Computed values

At the B3LYP level, Sn$_{4}$Se$_{3}$SC$_{4}$N$_{4}$F$_{4}$ in Pm, No. 6 (remark: doubtful: it includes the strain energy of another functional's geometry) shows a ΔH$_{mix}$ relative to SnSCNF (Pnma) and SnSeCNF (Pnma) of 0.005 meV atom⁻¹.